Simulation summary

SOGGA predicts that Al2CuAgS4 in I-42m, #121 has a mh* (harmonic average over directions) of 0.530 m_e.
PET-MAD-S 1.6 (machine-learned potential) predicts that ordered GeS0.6Se0.4 in Immm, #71 has a heat of formation of -0.15 eV/atom.